r2SCAN+rVV10 gives P63/mmc Co(0001) on P-3m1 CaO2H2(0001) a shortest nearest-neighbor distance across the interface of 2.38 Å and an interface dipole of 1.16 eV.
r2SCAN+rVV10 gives Fm-3m NbN(100) on P4/nmm SnO(001) a shortest nearest-neighbor distance across the interface of 3.04 Å and an interface dipole of -0.498 eV.
r2SCAN+rVV10 predicts that Fm-3m Rh(110) on Ia-3 Dy2O3(110) has a shortest nearest-neighbor distance across the interface of 2.03 Å and an interface dipole of 1.90 eV.
r2SCAN+rVV10 gives a cubic SrHg(110)/perovskite CaSnO$_3$(001) junction a shortest nearest-neighbor distance across the interface of 2.39 Å and an interface dipole of -1.25 eV.
r2SCAN+rVV10 predicts that a cubic RuAl(110)/cubic Sc$_2$O$_3$(110) junction has a shortest nearest-neighbor distance across the interface of 1.89 Å and an interface dipole of 1.80 eV.
r2SCAN+rVV10 predicts that a hexagonal NbN(10-12)/tetragonal AgIn$_5$Se$_8$(001) junction, fit 2 has a shortest nearest-neighbor distance across the interface of 2.55 Å and an interface dipole of -1.73 eV.
r2SCAN+rVV10 gives a cubic Ir(111)/orthorhombic Al$_2$TiO$_5$(010) junction a shortest nearest-neighbor distance across the interface of 2.03 Å and an interface dipole of 0.0668 eV.
r2SCAN+rVV10 gives Pm-3m FeCo(110) on R3m BaTiO3(11-20) a shortest nearest-neighbor distance across the interface of 2.06 Å and an interface dipole of 1.42 eV.
r2SCAN+rVV10 gives a cubic YZn(111)/orthorhombic SrCaSn(001) junction a shortest nearest-neighbor distance across the interface of 3.03 Å and an interface dipole of 1.33 eV.
r2SCAN+rVV10 gives Fm-3m Al(110) on I-42d ZnGeAs2(110) a shortest nearest-neighbor distance across the interface of 2.52 Å and an interface dipole of -0.537 eV.
r2SCAN+rVV10 predicts that I4/mcm Mo5Si3(101) on P3121 GeO2(10-10), fit 3 has a shortest nearest-neighbor distance across the interface of 1.79 Å and an interface dipole of -0.280 eV.
r2SCAN+rVV10 gives a bcc Mo(110)/zircon-type ZrSiO$_4$(110) junction a shortest nearest-neighbor distance across the interface of 2.08 Å and an interface dipole of 0.0879 eV.